Simulation summary

In experiments on bulk CoPt (P4/mmm), the band gap is 0 eV (metallic, no gap). Calculations on the (11-20) surface of CoPt in R-3m (5.3 Å film) with DFT (r2SCAN) yield a calculated energy band gap of 0.00 eV.